Computed values

With r2SCAN+rVV10, we obtain for w-Al$_{0.75}$Sc$_{0.25}$N:La with La at 8.33% of cation sites (film orientation (0001), -2% biaxial strain, Al$_{32}$Sc$_{12}$La$_4$N$_{48}$ simulation cell, one quasi-random structure) a Bader charge of Al (average) of 2.49 e, a Bader charge of La (average) of 1.78 e, a Bader charge of Sc (average) of 1.87 e and a Bader charge of N (average) of -2.28 e. Calculations on column-ordered Sc-substituted AlN (50% of cations, whole columns along c) in the layered hexagonal structure with the buckling fixed at zero (variable-cell relaxation to zero stress, Al$_{24}$Sc$_{24}$N$_{48}$ supercell) with r2SCAN+rVV10 yield a Bader charge of Al (average) of 2.50 e, a Bader charge of Sc (average) of 1.89 e and a Bader charge of N (average) of -2.19 e. With r2SCAN+rVV10, we obtain for layered hexagonal (held flat) Al0.83Sc0.17N with compensating vacancies on 2.08% of the cation sites and compensating vacancies on 2.08% of the N sites (stress-free, one quasi-random Al39Sc8N47 cell) a Bader charge of Al (average) of 2.52 e, a Bader charge of Sc (average) of 1.87 e and a Bader charge of N (average) of -2.40 e. Calculations on AlN (wurtzite, P6_3mc) ((0001) film, -2% epitaxial strain) with r2SCAN+rVV10 yield a Bader charge of Al (average) of 2.50 e and a Bader charge of N (average) of -2.50 e. Calculations on wurtzite Al0.67Sc0.33N with Zn on 12.5% of the cation sites and compensating vacancies on 4.17% of the N sites (stress-free, one quasi-random Al26Sc16Zn6N46 cell) with r2SCAN+rVV10 yield a Bader charge of Al (average) of 2.49 e, a Bader charge of Sc (average) of 1.88 e, a Bader charge of Zn (average) of 1.00 e and a Bader charge of N (average) of -2.19 e. Calculations on non-polar orthorhombic (Pbcn) HfO2 with Al on 6.25% of the cation sites, Ti on 3.12% of the cation sites and compensating vacancies on 1.56% of the O sites (stress-free, one quasi-random Hf29Al2TiO63 cell) with r2SCAN+rVV10 yield a Bader charge of Al (average) of 2.60 e, a Bader charge of Hf (average) of 2.73 e, a Bader charge of Ti (average) of 2.38 e and a Bader charge of O (average) of -1.38 e. Calculations on layered hexagonal (held flat) Al0.75Sc0.25N with La on 16.7% of the cation sites (clamped to the wurtzite phase's (0001) plane at -1% biaxial strain, one quasi-random Al28Sc12La8N48 cell) with r2SCAN+rVV10 yield a Bader charge of Al (average) of 2.48 e, a Bader charge of La (average) of 1.78 e, a Bader charge of Sc (average) of 1.85 e and a Bader charge of N (average) of -2.21 e. Calculations on w-Al$_{0.83}$Sc$_{0.17}$N:Gd with Gd at 16.7% of cation sites (σ = 0, single SQS configuration, Al$_{32}$Sc$_8$Gd$_8$N$_{48}$) with r2SCAN+rVV10 yield a Bader charge of Al (average) of 2.49 e, a Bader charge of Gd (average) of 1.85 e, a Bader charge of Sc (average) of 1.89 e and a Bader charge of N (average) of -2.28 e.